Q: What does r2SCAN-D4//ωB97X-D3(BJ) give for gaseous RuI(CO) (name: carbonyliodoruthenium) (remark: not checked against measurements; a ground state's spin is unsure; probably a little low, as the bonds to iodine come out too short)?
A: The vertical EA is 2.45 eV.

Q: What does scalar-relativistic r2SCAN give for a free pair of neutral lithium and tungsten atoms (best candidate found for the electronic ground state)?
A: The E(HOMO) at a distance of 1.5 Å is -4.90 eV, the E(HOMO) at a distance of 1.6 Å is -4.12 eV, the E(HOMO) at a distance of 1.8 Å is -3.97 eV, the E(HOMO) at a distance of 2 Å is -3.91 eV and the E(HOMO) at a distance of 2.2 Å is -3.81 eV.